Calculated properties

DFT (LDA) run on Mn₂Fe₃Pt₃Ni₄ (space group Pm) finished: D(E) averaged from about 0.4 eV below to about 0.4 eV above EF = 1.400 states/eV per atom, spin polarization near the Fermi level = 5.08 %, maximum spin magnetic moment on a single atom = 2.893 μB
DFT-PBEsol run on Pb₃S₂Se(11-20) surface (space group P-3m1), film thickness 4.2 Å finished: ionization potential (IP) = 4.83 eV
DFT-r2SCAN run on LaNi₂P₂(100) surface (space group I4/mmm), film thickness 8.0 Å (remark: doubtful: it includes the strain energy of another functional's geometry) finished: surface energy σ = 1.25 J m-2
DFT-PBEsol run on B₂PN (space group P-4m2), oxygen replacing nitrogen, sublattice concentration 1/8 (remark: doubtful) finished: total spin moment ms of the cell = 0.094 μB, maximum spin magnetic moment on a single atom = 0.005 μB
MACE-MPA-0 (machine-learned potential) run on Mo₃Ru (space group Fm-3m) finished: cell volume per atom = 15.2 Å3/atom
DFT-PBEsol run on ordered Ta₀.₇₅Nb₀.₂₅N (space group C2) finished: incompressibility = 357 GPa
DFT-PBE run on TiNiSi₂(100) surface (space group Pmn2₁), film thickness 3.8 Å finished: vacuum work function = 4.52 eV
DFT-PBE run on MoCoSi (space group F-43m), (110) surface, 5.9 Å film finished: vacuum work function = 4.70 eV
DFT (LDA) run on Ga5Al3N3Sb4As (space group P3m1) (remark: doubtful: the cell and its end members may not have kept one structure) finished: E_mix (ref. Ga₅Al₃N₃As₅ and Ga₅Al₃N₃Sb₅, both P3m1) = 10.70 meV atom⁻¹
DFT-HSE06 run on BeCdHg₂Zn₄Se₄Te₄ (space group Fmm2) (remark: doubtful: it includes the strain energy of another functional's geometry) finished: E_mix (ref. CdHgZn₂Se₂Te₂ and BeHgZn₂Se₂Te₂, both Pmm2) = 4.258 meV atom⁻¹
r²SCAN+D3(BJ)-ATM run on rhombohedral lanthanum aluminum oxide(11-20) surface (space group R-3c), film thickness 10.7 Å finished: surface energy σ = 1.71 J m-2
PBE0@PBE run on sinoite (disilicon dinitride oxide), (010) slab, film thickness 5.5 Å finished: calculated band gap = 4.81 eV
DFT-PBEsol run on zinc-blende indium bismuthide(110) surface, film thickness 9.5 Å finished: surface energy σ = 0.33 J m-2
MACE-MPA-0 (machine-learned potential) run on PtCu₅ (space group P-3m1) finished: incompressibility = 153 GPa
PET-MAD-S 1.6+D3(BJ) (machine-learned potential) run on Sb2SSeTe (space group R3m), sheet, 2 layers finished: cleavage energy Ecl = 0.42 J m-2
DFT-PBEsol run on Nb₂RhGa(110) surface (space group Pmmm), film thickness 6.9 Å finished: calculated band gap = 0.00 eV
SCAN run on Sr₂ZrSnO₆ (space group I4/m) finished: heat of formation = -3.11 eV atom⁻¹
DFT (LDA) run on SnBiSbSe₄ (space group R3m), neutral tin-on-bismuth antisite defect, supercell size: 28 atoms, reference: pure elements finished: energy of formation = -0.01 eV
revPBE run on beta-BaZn₂P₂(101) surface, film thickness 7.6 Å (remark: doubtful: it includes the strain energy of another functional's geometry) finished: surface energy σ = 0.48 J m-2
PET-OMat-S (machine-learned potential) run on Ti2TaVGe4Si4 (space group C222) finished: polycrystalline transverse sound velocity = 3.859 km s⁻¹, θD^el = 515.8 K
DFT-HSE06 run on ordered In₀.₃₇₅Al₀.₆₂₅N (space group Pm) finished: calculated maximum bandgap in the neighbourhood of the Fermi energy = 2.815 eV, calculated E_LUMO − E_HOMO = 2.815 eV
revPBE run on rutile molybdenum dioxide(001) surface, film thickness 6.7 Å finished: vacuum work function = 3.72 eV; vs experiment: MoO2 (P21/c): work function 5.9 eV (photoemission spectroscopy)
PET-MAD-S 1.6 (machine-learned potential) run on InSb₃Te₆, arsenic replacing tellurium (site 5 of 6) in a sheet, sublattice concentration 1/12 finished: substitution energy = 0.63 eV
DFT (LDA) run on Sc3In2N5 (space group C2/m) (remark: doubtful: it includes the strain energy of another functional's geometry) finished: heat of formation = -1.41 eV atom⁻¹